DFT results

Within PBE0-D3(BJ)//ωB97X-D3(BJ), the gas-phase ion-pair formation e⁻ + NHtBu → tBu⁺ + NH⁻ + e⁻ (parent molecule: tert-butylaminyl radical) (remark: not checked against measurements) is found to have a thermodynamic threshold energy at 0 K of 9.71 eV.
Within r2SCAN on HSE06 geometries, a N–Ge defect pair (N<sub>O</sub>–Ge<sub>Si</sub>) in alpha-quartz SiO<sub>2</sub> (charge +1, spin 1, about C1 symmetry, nucleus: O with 2 Si at 1.58 to 1.63 Å, 2.65 Å from the atom with the most spin) (remark: in a test radical the isotropic part was over 25% off the all-electron value) is found to have an isotropic hyperfine interaction with the oxygen-17 nucleus of -4.78 MHz and an electron–nuclear dipolar coupling constant T for ¹⁷O (A∥ = A<sub>iso</sub> + 2T) of -3.35 MHz.